Computed values

DFT-r2SCAN gives Bi2CuO4 in I4cm a C11 of 115 GPa, a C12 of 76.3 GPa, a C13 of -6.9 GPa, a C33 of 99.0 GPa, a C44 of 13.8 GPa and a C66 of 65.9 GPa.

DFT-r2SCAN gives IrPt5 in Cmmm a C44 of 88.9 GPa, a C55 of 96.5 GPa and a C66 of 86.4 GPa.

DFT-r2SCAN gives Ti5In2 in C2/m a C11 of 178 GPa, a C12 of 80.7 GPa, a C13 of 59.2 GPa, a C22 of 122 GPa, a C23 of 98.4 GPa and a C33 of 151 GPa.

DFT-r2SCAN gives MgZr5Ru6 in Immm a C11 of 295 GPa, a C12 of 105 GPa, a C13 of 152 GPa, a C22 of 339 GPa, a C23 of 111 GPa and a C33 of 295 GPa.

r2SCAN+rVV10 predicts that CuSe2O5 in C2/c has a C11 of 70.4 GPa, a C12 of 16.4 GPa, a C13 of 10.5 GPa, a C22 of 54.4 GPa, a C23 of 29.2 GPa and a C33 of 48.1 GPa.

DFT-r2SCAN gives ZrIrSn in P-62m a C11 of 272 GPa, a C12 of 145 GPa, a C13 of 126 GPa, a C33 of 224 GPa and a C44 of 80.8 GPa.

r2SCAN+U gives Ca2FePtO6 in P21/c a C46 of -4.6 GPa.

DFT-r2SCAN predicts that Zr6AlC4 in Cmcm has a C11 of 335 GPa, a C12 of 102 GPa, a C13 of 85.5 GPa, a C22 of 321 GPa, a C23 of 99.5 GPa and a C33 of 292 GPa.

DFT-r2SCAN gives Al4C2SeS in I-4 a C16 of 0.2 GPa.

r2SCAN+U gives Ni2FeGeO6 in P1 a C44 of 91.0 GPa, a C55 of 82.9 GPa, a C66 of 107 GPa, a C14 of -2.2 GPa, a C15 of 6.7 GPa and a C16 of 8.1 GPa.

DFT-r2SCAN predicts that SrNb(BO3)2 in P-1 has a C45 of 0.5 GPa, a C46 of -16.0 GPa and a C56 of -26.9 GPa.

r2SCAN+U gives InMoO4 in Cmmm a C11 of 447 GPa, a C12 of 51.7 GPa, a C13 of 158 GPa, a C22 of 337 GPa, a C23 of 151 GPa and a C33 of 410 GPa.